Computed values

hybrid DFT (HSE06) run on (010)-oriented Li5NBr2 surface [No. 71], 6.0 Å film finished: theoretical band gap = 2.91 eV
r2SCAN+SOC run on (10-10)-oriented Zr2V3Ir surface [No. 194], 4.4 Å film finished: DOS near EF (about ±0.2 eV) = 1.296 states/eV per atom
PET-MAD-S 1.6 (machine-learned potential) run on Mo4Al3SiGe4 [No. 44] finished: Hill-averaged shear modulus GH = 129.2 GPa, Young's modulus E in the Hill approximation = 307.1 GPa, highest zone-center phonon frequency of the computed cell = 347.3 cm-1, enthalpy of mixing ΔH_mix from the I4mm end members MoAlGe and MoSiGe = -9.547 meV per atom, VRH Poisson's ratio = 0.188, longitudinal sound velocity vl (polycrystalline) = 6.745 km/s
DFT (r2SCAN) run on CuAl5 [No. 164], neutral oxygen interstitial defect, 24-atom cell finished: maximum host-atom displacement = 0.167 Å
r2SCAN+D3(BJ)-ATM run on beta-As2Te3 [R-3m], Ta substituting for As, 1 in 14 finished: M_tot per cell = 2 μ_B, largest local magnetic moment (spin contribution) = 0.909 μ_B
DFT (r2SCAN) run on Ru2Co3, (100) film, about 11 Å thick ({211} on the underlying cubic axes) (remark: doubtful) finished: E_vac − EF = 4.75 eV
optB88-vdW run on Nb2TiC3 [No. 12], neutral antisite titanium on the niobium sublattice (site 2 of 3), 36-atom cell finished: DOS near EF (about ±0.4 eV) = 0.343 states/eV per atom
PET-OMat-S (machine-learned potential) run on Ca4MgIn3 [No. 166] finished: K0 = 32 GPa
DFT (r2SCAN) run on Sn7Si5 [No. 6], neutral antisite tin on the silicon sublattice (site 4 of 5), 24-atom cell finished: avg. 1NN radial relaxation around the defect (+ outward, − inward) = 0.146 Å, maximum host-atom displacement = 0.170 Å
DFT (r2SCAN) run on Mg5Rh6Si [No. 65] finished: lattice parameter along the a axis = 4.313 Å, unit-cell edge length b = 12.91 Å, lattice parameter c = 6.120 Å, D_calc = 7.476 g/cm3, mean NN distance = 2.577 Å, min. internuclear distance = 2.515 Å
DFT (r2SCAN) run on Ca3La5Se8 [No. 166] finished: lattice parameter along the a axis = 8.521 Å, lattice parameter c = 21.06 Å
DFT (r2SCAN) run on Ga2SbS4 [No. 87] finished: atomic volume = 23.8 Å3/atom
hybrid DFT (HSE06) run on Rh2Pt4In3Sn5 [No. 6] finished: theoretical band gap = 0.00 eV
DFT (r2SCAN) run on BaV2F6 [P-31m], neutral H interstitial, 27-atom cell (remark: not the ground state) finished: theoretical widest DOS gap near the Fermi level EF = 2.067 eV, theoretical energy separation between the highest filled and lowest empty states = 0.024 eV
DFT (LDA) run on (10-10)-oriented La3CoAl3Si2 surface [No. 189], 6.1 Å film finished: theoretical band gap = 0.00 eV
TASK run on BeSe, 2D sheet finished: electron affinity (EA) = 1.71 eV
DFT (r2SCAN) run on MoN [P3m1], Ge substituting for Mo, 1 in 18 finished: energy of substitution = 2.51 eV
DFT-PBEsol run on Ti6Ni7 [No. 166], neutral titanium vacancy (15-fold site), 52-atom cell, Ti-rich finished: defect formation enthalpy ΔHf = 3.00 eV
DFT (LDA) run on (11-20)-oriented ordered LaCuGe0.5Sn0.5 surface [No. 187], 8.8 Å film (remark: doubtful: it includes the strain energy of another functional's geometry) finished: surface energy γ = 1.32 J/m2
hybrid DFT (HSE06) run on IrAu2Zn5 [No. 139] finished: DOS near EF (about ±0.2 eV) = 0.213 states/eV per atom
SCAN+rVV10 run on (11-20)-oriented ordered K0.5Na0.5CuTe surface [No. 164], 4.4 Å film (remark: doubtful: it includes the strain energy of another functional's geometry) finished: surface energy γ = 0.48 J/m2
hybrid DFT (HSE06) run on Ti2RhSi2 [P4/mbm] finished: DOS near EF (about ±0.2 eV) = 0.311 states/eV per atom
hybrid DFT (HSE06) run on Tl5Te2Br [No. 140], neutral thallium vacancy (6-fold site), 32-atom cell, from the pure elements (remark: doubtful: it includes the strain energy of another functional's geometry) finished: defect formation enthalpy ΔHf = 1.04 eV
BEEF-vdW run on ordered BiSbS1.5Se1.5, substitutional phosphorus on the antimony site (6-fold site) in a sheet, 1 in 12 (remark: doubtful: it includes the strain energy of another functional's geometry) finished: energy of substitution = 0.75 eV
DFT (r2SCAN) run on BaAuZn2Ga [I4mm], neutral Ga interstitial, 25-atom cell finished: DOS near EF (about ±0.4 eV) = 0.393 states/eV per atom
hybrid DFT (HSE06) run on (001)-oriented NaCl-type YSb surface, 18.4 Å film finished: DOS near EF (about ±0.2 eV) = 0.053 states/eV per atom
HISS run on AlB2N3, substitutional oxygen on the nitrogen site in a sheet, 16.7% O finished: theoretical widest DOS gap near the Fermi level EF = 2.450 eV, theoretical energy separation between the highest filled and lowest empty states = 2.190 eV, M_tot per cell = 1 μ_B, largest local magnetic moment (spin contribution) = 0.117 μ_B
DFT-PBEsol run on Ag2CuSnSe4 [I-4], (100) surface, 14.7 Å film finished: surface energy γ = 0.50 J/m2
DFT (r2SCAN) run on InAlSe3 [No. 9] finished: D_calc = 4.570 g/cm3, mean NN distance = 2.407 Å, lattice parameter along the a axis = 6.990 Å, unit-cell edge length b = 12.06 Å, lattice parameter c = 7.010 Å, conventional unit cell angle β = 111.3 degrees
r2SCAN+SOC run on AuZn2Ga [P4/mmm], (110) surface, 9.8 Å film finished: E_vac − EF = 4.36 eV
DFT-PBEsol run on Mg3Y3AuAgCu [P3], neutral Cu-on-Mg antisite, 27-atom cell finished: DOS near EF (about ±0.4 eV) = 0.786 states/eV per atom
DFT-PBEsol run on Mg2Cd3Se2Te3 [Imm2] finished: K0 = 43 GPa